First-principles data

[r²SCAN] SrPd5Sb2 (space group Immm): interband ε2 at 3 eV = 8.2, interband ε2 at 5 eV = 5.5
[r²SCAN] Ba2Pt4In3Ge (space group P-4m2): interband ε2 at 3 eV = 7.3, interband ε2 at 5 eV = 6.2